Crystal; Case; Method; Remark; Total electron-impact ionization cross section at 70 eV [Å²]; Total electron-impact ionization cross section at 100 eV [Å²]; Total electron-impact ionization cross section at 200 eV [Å²]; Total electron-impact ionization cross section at 500 eV [Å²]; Total electron-impact ionization cross section at 1000 eV [Å²]
gaseous NbF2Cl2; name: dichlorodifluoroniobium; binary-encounter-Bethe (BEB) theory on Hartree-Fock orbitals with an ωB97M-V threshold; "not checked against measurements; Hartree-Fock's electronic state may differ from DFT's"; 11.0; 11.1; 9.29; 5.70; 3.53
gaseous MoBr2(CO); name: dibromo(carbonyl)molybdenum; binary-encounter-Bethe (BEB) theory on Hartree-Fock orbitals with an ωB97M-V threshold; "not checked against measurements; Hartree-Fock's electronic state may differ from DFT's"; 15.1; 14.5; 11.3; 6.58; 3.98
gaseous InMe2(SH); name: dimethyl(sulfanyl)indium; binary-encounter-Bethe (BEB) theory on Hartree-Fock orbitals with an ωB97M-V threshold; not checked against measurements; 14.1; 13.5; 10.7; 6.29; 3.84
gaseous SnMe3Br; name: bromotrimethyltin; binary-encounter-Bethe (BEB) theory on Hartree-Fock orbitals with an ωB97M-V threshold; not checked against measurements; 16.9; 16.0; 12.2; 6.89; 4.12
gaseous Zn(OEt); name: ethoxozinc; binary-encounter-Bethe (BEB) theory on Hartree-Fock orbitals with an ωB97M-V threshold; not checked against measurements; 9.72; 9.69; 8.15; 5.16; 3.26
gaseous Ge(SiH3)4; name: tetrakis(silyl)germane; binary-encounter-Bethe (BEB) theory on Hartree-Fock orbitals with an ωB97M-V threshold; not checked against measurements; 21.4; 19.6; 14.3; 7.81; 4.60
gaseous Ir(CO)2(NO); name: dicarbonyl(nitrosyl)iridium; binary-encounter-Bethe (BEB) theory on Hartree-Fock orbitals with an ωB97M-V threshold; "not checked against measurements; Hartree-Fock's electronic state may differ from DFT's"; 13.0; 13.2; 11.2; 6.98; 4.34
gaseous GeH3I; name: iodogermane; binary-encounter-Bethe (BEB) theory on Hartree-Fock orbitals with an ωB97M-V threshold; not checked against measurements; 10.1; 9.15; 6.59; 3.58; 2.10
gaseous InEt3; name: triethylindium; binary-encounter-Bethe (BEB) theory on Hartree-Fock orbitals with an ωB97M-V threshold; not checked against measurements; 21.6; 20.9; 16.7; 9.84; 6.00
gaseous GaMe2I; name: iododimethylgallium; binary-encounter-Bethe (BEB) theory on Hartree-Fock orbitals with an ωB97M-V threshold; not checked against measurements; 14.1; 13.3; 10.3; 6.01; 3.68
gaseous InFI; name: fluoroiodoindium; binary-encounter-Bethe (BEB) theory on Hartree-Fock orbitals with an ωB97M-V threshold; not checked against measurements; 9.57; 9.23; 7.42; 4.51; 2.79
gaseous SiI2; name: diiodosilylene; binary-encounter-Bethe (BEB) theory on Hartree-Fock orbitals with an ωB97M-V threshold; not checked against measurements; 13.7; 12.4; 8.86; 4.79; 2.81
gaseous RuBr(CO)2; name: bromodicarbonylruthenium; binary-encounter-Bethe (BEB) theory on Hartree-Fock orbitals with an ωB97M-V threshold; "not checked against measurements; Hartree-Fock's electronic state may differ from DFT's"; 13.5; 13.4; 11.0; 6.68; 4.11
gaseous Cu(acac)(C2H4); name: (acetylacetonato)(ethylene)copper; binary-encounter-Bethe (BEB) theory on Hartree-Fock orbitals with an ωB97M-V threshold; "not checked against measurements; Hartree-Fock's electronic state may differ from DFT's"; 20.1; 20.5; 17.8; 11.3; 7.11
gaseous Mo(NtBu)Cl2; name: (tert-butylimido)dichloromolybdenum; binary-encounter-Bethe (BEB) theory on Hartree-Fock orbitals with an ωB97M-V threshold; "not checked against measurements; Hartree-Fock's electronic state may differ from DFT's"; 21.9; 21.4; 17.1; 10.0; 6.09
gaseous ReI2; name: rhenium diiodide; binary-encounter-Bethe (BEB) theory on Hartree-Fock orbitals with an ωB97M-V threshold; "not checked against measurements; Hartree-Fock's electronic state may differ from DFT's"; 15.2; 14.0; 10.4; 5.80; 3.45
gaseous TaOBr; name: bromooxotantalum; binary-encounter-Bethe (BEB) theory on Hartree-Fock orbitals with an ωB97M-V threshold; "not checked against measurements; Hartree-Fock's electronic state may differ from DFT's; a ground state's spin is unsure"; 9.79; 9.41; 7.40; 4.34; 2.63
gaseous SiH3(CH2Ph); name: (benzyl)silane; binary-encounter-Bethe (BEB) theory on Hartree-Fock orbitals with an ωB97M-V threshold; not checked against measurements; 19.1; 18.4; 14.4; 8.34; 5.03
gaseous Se(OMe); name: methoxoselenium; binary-encounter-Bethe (BEB) theory on Hartree-Fock orbitals with an ωB97M-V threshold; not checked against measurements; 8.08; 7.84; 6.21; 3.64; 2.20
gaseous MoHF; name: fluorohydridomolybdenum; binary-encounter-Bethe (BEB) theory on Hartree-Fock orbitals with an ωB97M-V threshold; "not checked against measurements; Hartree-Fock's electronic state may differ from DFT's"; 6.35; 6.31; 5.26; 3.24; 2.00
gaseous TeH(SMe); name: hydrido(methanethiolato)tellurium; binary-encounter-Bethe (BEB) theory on Hartree-Fock orbitals with an ωB97M-V threshold; not checked against measurements; 12.1; 11.2; 8.33; 4.63; 2.74
gaseous BeI; name: beryllium monoiodide; binary-encounter-Bethe (BEB) theory on Hartree-Fock orbitals with an ωB97M-V threshold; not checked against measurements; 7.48; 6.72; 4.77; 2.58; 1.51
gaseous GeMe3(OCH2CF3); name: trimethyl(2,2,2-trifluoroethoxy)germane; binary-encounter-Bethe (BEB) theory on Hartree-Fock orbitals with an ωB97M-V threshold; not checked against measurements; 18.6; 18.8; 15.8; 9.70; 6.00
gaseous Ti(SiMe3)Cl3; name: trichloro(trimethylsilyl)titanium; binary-encounter-Bethe (BEB) theory on Hartree-Fock orbitals with an ωB97M-V threshold; "not checked against measurements; Hartree-Fock's electronic state may differ from DFT's"; 23.6; 22.9; 18.0; 10.4; 6.29